First-principles data

| Formula | Space group | Theory | Mean distance d$_{avg}$ of the 6 nearest atoms from the Hf site [Å] |
|---|---|---|---|
| HfRb$_{2}$Br$_{4}$I$_{2}$ | C2/m | PBEsol | 2.678 |